DFT results

[LAK on r2SCAN geometries] underdense amorphous InGaZnO4 of density 5.53 g/cm³, O atom (bonded to 1 Ga and 3 Zn; to 1 Ga and 2 Zn without the defect; 3.71 Å from the defect) at an O vacancy holding one H (charge -1; as H on metal; the missing O was bonded to 1 Ga and 2 Zn; nearest metals Ga at 1.6 Å, Zn at 2.4 Å, Zn at 2.8 Å, Zn at 3.3 Å and Ga at 3.3 Å) (remark: such values missed their lab check; a learned potential made the glass; metals trap two of the electrons, and in HSE06 such forms are almost never as stable as charge +1): ¹⁷O quadrupole coupling constant (C_Q) = 3.53 MHz